Computed values

| compound | space group | case | functional | result |
|---|---|---|---|---|
| Nb3Si5C8 | P3m1 | N_C center (site 4 of 8), 12.5% N substitution | HSEsol | mean density of states in a window of roughly ±0.4 eV centred on E_F 0.307 states/eV per atom |
| Ba3ScPb2O9 | P-3m1 | - | MS0 | mean density of states in a window of roughly ±0.4 eV centred on E_F 0.657 states/eV per atom |
| ordered PtS0.75Te1.25 | P3m1 | I_Te center (site 2 of 5), 1/20 substitution | r²SCAN+D3(BJ) | mean density of states in a window of roughly ±0.4 eV centred on E_F 0.333 states/eV per atom |
| Pd3Se2 | R32 | neutral V_Se center, cell size N_atoms = 45 | HISS | mean density of states in a window of roughly ±0.4 eV centred on E_F 0.338 states/eV per atom |
| 1T-NbTe2 | - | - | optB88-vdW | mean density of states in a window of roughly ±0.4 eV centred on E_F 0.621 states/eV per atom |
| PdCuSn4 | Fmmm | neutral B_i center, cell size N_atoms = 24 | BLYP | mean density of states in a window of roughly ±0.4 eV centred on E_F 0.418 states/eV per atom |
| Rh3IrGe4 | Pm | neutral Rh_Ge center (site 4 of 4), cell size N_atoms = 32 | DFT (PBEsol) | mean density of states in a window of roughly ±0.4 eV centred on E_F 0.530 states/eV per atom |
| CoNi2Sb | P4/mmm | neutral V_Sb center, cell size N_atoms = 32 | r²SCAN+rVV10 | mean density of states in a window of roughly ±0.4 eV centred on E_F 0.678 states/eV per atom; spin polarisation in the vicinity of the Fermi level -26.19 %; net spin magnetic moment per cell 16.66 μB; maximum atom-resolved spin moment 1.746 μB |